Simulation summary

an O vacancy with added H near the interface of amorphous Al2O3 on ZnO(11-20), 0.5 Å into the amorphous Al2O3 from interface 1 by r2SCAN meta-GGA (remark: one site in one model; one charge is only metastable; the passivant doesn't stay bonded at the defect; its depth differs with its charge; the same calculation in HSE06 missed its lab check) -> (+3/+1) charge transition level above the VBM of ZnO 1.55 eV